[HSE06@PBE] Bi₂Sb₄Te₉, isolated sheet: computed lowest direct bandgap = 1.329 eV
[HSE06@PBE] ordered ZrGe₀.₅Si₀.₅O₄ (space group I4̄), uniaxial [100] strain of +1.6%, laterally clamped: computed lowest direct bandgap = 6.062 eV
[HSE03] AlN₆Sc₅ (space group P31m): computed lowest direct bandgap = 1.608 eV
[HSE06+D3(BJ)] ordered Sc₀.₅In₀.₅N (space group R3̄m), uniaxial strain ε = +1.5% along [11̄00]: computed lowest direct bandgap = 3.321 eV